Computed values

1. Mg3Cd2ZnTe6 in P-4m2, No. 115, neutral Zn_Mg (site 2 of 2), supercell of 48 atoms: HSE06 hybrid DFT calculated largest gap near EF 2.263 eV, calculated gap between the highest occupied and lowest unoccupied levels 2.263 eV
2. CuMoO4-III, H_O (next to 1 Cu and 2 Mo), 12.5% H substitution: r²SCAN0 (remark: not the ground state; doubtful) calculated largest gap near EF 2.503 eV, calculated gap between the highest occupied and lowest unoccupied levels 2.503 eV
3. ordered Hg0.75Zn0.25Te in I-42m, No. 121, Cd_Hg (site 1 of 2), substitution level 1/12: HSE06 hybrid DFT calculated largest gap near EF 0.497 eV, calculated gap between the highest occupied and lowest unoccupied levels 0.497 eV
4. Tl6SI4 in P4/mnc, No. 128, neutral V_Tl (site 2 of 2), supercell of 44 atoms: HSE06 hybrid DFT (remark: doubtful: a missing or small moment may come from starting with too little spin, or none) calculated largest gap near EF 2.167 eV, calculated gap between the highest occupied and lowest unoccupied levels 0.000 eV [measured: undoped Tl6SI4 (P4/mnc): band gap 2.04 eV]